DFT results

Ir at a Σ = 13 (510)[001] symmetric tilt GB in body-centred cubic Mo, most stable solute configuration, Γ = 1/0.76 atoms/nm² by r²SCAN → minimum Ir-Mo distance from the solute 2.55 Å, q_Bader of the Ir solute -1.37 e, iridium solute atomic volume from Voronoi analysis 15.8 Å³
amorphous-phase Ga2O3, reaction Ga-O + H2S → Ga-SH + H-O of one molecule with one Ga-O bond, minimum encountered when sampling such bonds by PBE0-D3(BJ) on r2SCAN+rVV10 geometries (remark: the same calculation in r2SCAN+rVV10 missed its lab check on reaction energies; a learned potential made the glass; the search is unsure in glasses with a metal; the attacked bond doesn't fully break) → energy of reaction from the separated gas molecule and glass, negative when energetically favored -1.15 eV